Computed values

| crystal | space group | system | theory | remark | result |
|---|---|---|---|---|---|
| BaO₇Si₂Zr | C2 | - | BLYP | doubtful: it includes the strain energy of another functional's geometry | formation energy from the elements -3.13 eV per atom |
| Ba2SF2 | P-3m1 | - | PET-MAD-S 1.6+D3(BJ) (machine-learned potential) | - | formation energy from the elements -3.58 eV per atom |
| Cu₂GaZr | Fm3̄m | - | DFT (PBEsol) | - | resistivity ρ at 300 K 22.1 μΩ cm |
| TiRhAl6 | P4/mmm | - | hybrid DFT (HSE06) | - | compression modulus 130 GPa |
| CeIr | P6₃/mmc | - | PET-OMat-S (machine-learned potential) | - | VRH shear modulus G 29.26 GPa; polycrystalline Young's modulus (Hill) 80.75 GPa; c11 149.4 GPa; c12 106.9 GPa; c13 75.87 GPa; c33 192.1 GPa |
| TeZr₃ | P4/mmm | - | MACE-MPA-0 (machine-learned potential) | - | lowest Γ-point phonon frequency excluding acoustic modes (imaginary reported as negative) -128.8 1/cm |
| GaAl3N2P2 | Pm | - | DFT-LDA | - | average electron effective mass 0.25 m_0 |
| AgCuPt | P4/nmm | - | DFT (PBEsol) | - | DOS near EF (about ±0.2 eV) 0.378 states/eV per atom; VRH shear modulus G 54.92 GPa; polycrystalline Young's modulus (Hill) 149.5 GPa; c11 258.3 GPa; c12 117.9 GPa; c13 167.0 GPa |
| CaVMnP2 | I-4m2 | - | MACE-MPA-0 (machine-learned potential) | doubtful: it relaxed to a cell whose proportions differ from the given one's by over 8% | formation energy from the elements -0.82 eV per atom |
| C₂La₂Pb₃SiW₄ | I4mm | - | MACE-MPA-0 (machine-learned potential) | - | compression modulus 118 GPa |
| SnGe6C | P3m1 | +0.75% uniaxial strain along [0001] | DFT-LDA | - | DOS near EF (about ±0.2 eV) 0.231 states/eV per atom; E_strained − E_unstrained 0.635 meV atom⁻¹; uniaxial stress (+ tensile, − compressive) 1.208 GPa |
| W3Mo5 | P4mm | - | hybrid DFT (HSE06) | doubtful | DOS near EF (about ±0.2 eV) 0.400 states/eV per atom |
| Pb2Hg4STe5 | P3m1 | on the lattice of Cd2Hg4STe5 | PET-OMAD-S (machine-learned potential) | without LO-TO splitting | maximum zone-center phonon frequency (no LO-TO splitting) 214 1/cm |
| Nb₅Zr₂ | R3̄m | - | DFT (PBEsol) | - | DOS near EF (about ±0.2 eV) 1.676 states/eV per atom; VRH shear modulus G 21.66 GPa; polycrystalline Young's modulus (Hill) 61.90 GPa; c11 172.8 GPa; c12 137.7 GPa; c13 130.1 GPa |
| rock-salt magnesium sulphide | Fm3̄m | - | PET-OMat-S (machine-learned potential) | - | total-energy difference E − E_P42/mnm -30.18 meV atom⁻¹ |
| F₆PbRh | R3̄ | - | N12 | - | DOS near EF (about ±0.2 eV) 0.855 states/eV per atom; spin polarization near EF -82.63 %; highest spin magnetic moment among all atomic sites 0.616 μB |